First-principles data

r2SCAN+U gives MnAlAsO6 (P312, no. 149) a largest atomic moment of 2.52 μB, a magnetisation of 0.00 T and a lead of parallel spins over the best other order of -8 meV per magnetic atom.
r2SCAN+U predicts that Fe2CrTi2O8 (Pc) (remark: the magnetic order is undecided) has a largest atomic moment of 3.80 μB, a magnetisation of 0.26 T and a lead of parallel spins over the best other order of -82 meV per magnetic atom.
r2SCAN+U predicts that ScCm7Mo6O30 (P1, no. 1) (remark: the magnetic order is undecided) has a largest atomic moment of 6.47 μB, a magnetisation of 0.15 T and a lead of parallel spins over the best other order of -2 meV per magnetic atom.
r2SCAN+U gives BaV4O9 (P2/c, no. 13) a largest atomic moment of 0.78 μB, a magnetisation of 0.00 T and a lead of parallel spins over the best other order of -3 meV per magnetic atom.
r2SCAN gives La4YCu (Cmcm) a largest atomic moment of 0.06 μB, a magnetisation of 0.00 T, a size of the spin polarisation at Fermi level of 0.00 % and a lead of parallel spins over the best other order of -20.5 meV per magnetic atom.
r2SCAN gives Cu3GeO4 (R3m, no. 160) (remark: the magnetic order is undecided) a largest atomic moment of 0.28 μB, a magnetisation of 0.12 T, a size of the spin polarisation at Fermi level of 100 % and a lead of parallel spins over the best other order of 0.0 meV per magnetic atom.
r2SCAN+U predicts that VSi(BO3)2 (R-3, no. 148) has a largest atomic moment of 2.33 μB, a magnetisation of 0.00 T and a lead of parallel spins over the best other order of -4 meV per magnetic atom.
r2SCAN+U+rVV10 gives Ag4Ni3O8 (C2/m, no. 12) a largest atomic moment of 1.03 μB, a magnetisation of 0.00 T and a size of the spin polarisation at Fermi level of 73 %.